- conversion of [Ce(C$_{6}$H$_{5}$O$_{7}$)(H$_{2}$O)$_{6}$] to [Ce(C$_{6}$H$_{5}$O$_{7}$)(OH)(H$_{2}$O)$_{4}$]⁻ in water by H⁺ dissociation coupled with H$_{2}$O elimination, ligand, in any protonation state: citrate: PBE0-D3(BJ)/SMD//B3LYP-D4 with no outer waters and a literature proton hydration energy (remark: the same calculation in ωB97M-V/SMD missed its lab check; the method's mean absolute error on like measurements is 4.1 log units) pK_a at 25 °C 12.0
- conversion of [Ag(C$_{2}$H$_{4}$NO$_{2}$)(H$_{2}$O)$_{2}$] to [Ag(C$_{2}$H$_{4}$NO$_{2}$)(OH)]⁻ in water by H⁺ dissociation coupled with H$_{2}$O elimination, ligand, in any protonation state: glycinate: r2SCAN-D4/SMD//B3LYP-D4 with 12 explicit outer waters (remark: the same calculation in ωB97M-V/SMD missed its lab check; the method's mean absolute error on like measurements is 2.6 log units) pK_a at 25 °C 7.4